interstitial H near the interface of SiO2 on Si0.5Ge0.5(001) strained to Si, 1.1 Å into the amorphous SiO2 from interface 2, bonded to 1 O at charge +1, bonded to 1 Si at charge -1 / HISS (remark: one site in one model; its rebonding leaves an atom further out short of a bond; the same calculation in HSE06 missed its lab check) / defect transition level (+1/0) above EV of Si0.5Ge0.5 0.33 eV / defect transition level (0/-1) above EV of Si0.5Ge0.5 0.54 eV